Calculated properties

Ga4Eu [I4/mmm], (101) surface plane by r2SCAN => work function φ 3.2 eV
Nb3Se2 [I4/mmm], (001) surface plane by r2SCAN+rVV10 => work function φ 4.0 eV
Pt2HfSi [Pnma], (201) surface by r2SCAN => work function φ 4.5 eV
Ga2CaLi3 [C2/m], (100) surface plane by r2SCAN => work function φ 2.8 eV
MnCuTeO6 [P42nm], (100) surface plane by r2SCAN => work function φ 7.1 eV
BiSnLa [Cmcm], (130) surface plane by r2SCAN+rVV10 => work function φ 3.8 eV
Mo2MnB2 [P4/mbm], (301) surface by r2SCAN => work function φ 4.4 eV
ScPt2B [P6222], (11-20) surface by r2SCAN => work function φ 4.3 eV
Co3Mn5 [P4/mmm], (111) surface plane by r2SCAN => work function φ 4.2 eV
Mn4Co3 [I4/mmm], (001) surface by r2SCAN => work function φ 3.9 eV
Ni3Sr4C5 [C2/m], (001) surface plane, non-spin-polarized by r2SCAN => work function φ 1.3 eV
Fe5Co4Ge [R-3m], (11-20) surface by r2SCAN => work function φ 4.8 eV
YPt2B [P6222], (0001) surface by r2SCAN => work function φ 4.2 eV
FeIr4 [I4/m], (121) surface by r2SCAN => work function φ 5.3 eV
Ga2NiCa [Cmcm], (130) surface plane, non-spin-polarized by r2SCAN => work function φ 3.6 eV
Zr2CuGeSi3 [Cmcm], (061) surface by r2SCAN => work function φ 4.5 eV
Ti3MgN4 [Cmmm], (201) surface plane by r2SCAN => work function φ 2.8 eV
Y3SiTe2 [Immm], (010) surface by r2SCAN+rVV10 => work function φ 3.2 eV
Mn3N [P6322], (11-22) surface plane by r2SCAN => work function φ 3.7 eV
AlNi6Ge [P4/mmm], (112) surface plane by r2SCAN => work function φ 4.8 eV
Al12Fe7 [P-1], (1-11) surface plane by r2SCAN => work function φ 4.3 eV
FeIr3 [Pm-3m], (111) surface by r2SCAN => work function φ 5.2 eV
C54 titanium disilicide, (111) surface plane by r2SCAN => work function φ 4.5 eV [lab value: TiSi2 (Fddd): work function = 4.1 eV]
Ga3Mn2 [P4/m], (100) surface plane by r2SCAN => work function φ 4.7 eV